{"compound": "H/Si(110) at a coverage of one H on every top-layer Si atom", "system": "etch step (*Si)(*SiH)2SiF + HCl(g) → (*Si)(*SiH)SiClF + *SiH2 (HCl breaking the Si-Si chain bond), cell area 1.25 nm²", "method": "r²SCAN+rVV10", "Si-Cl distance at the transition state (a bond that the reaction forms) [Å]": 2.57, "Si-H distance at the transition state (a bond that the reaction forms) [Å]": 1.69, "scissile Cl–H bond length in the transition structure [Å]": 1.86, "TS bond distance of the Si–Si bond cleaved in the reaction [Å]": 2.72, "lower bound on the magnitude of the TS imaginary frequency [cm-1]": 469}